Calculated properties

* bare monoclinic-phase HfO2 (-111) substrate, surface Hf atom (bonded to 6 O, and to Cl of the adsorbate; 1.4 Å below the adsorbate-free surface's top heavy atom; one of 3 alike) beside intact adsorbed TiCl4, surface coverage 0.76 nm⁻²: r2SCAN on r2SCAN+rVV10 geometries net Bader charge of the hafnium atom in the ground state 2.63 e, Hf Bader charge (core-hole state, incl. hole charge) 2.75 e, range (max − min) of Hf 4f7/2 shifts over like atoms in the initial-state approximation 0.29 eV